| Formula | Space group | System | Theory | Density of states N(E) averaged over approximately EF ± 0.2 eV [states/eV per atom] |
|---|---|---|---|---|
| SrCa3Rh | P-1 | (001) surface, 14.1 Å film | HSE06 | 0.538 |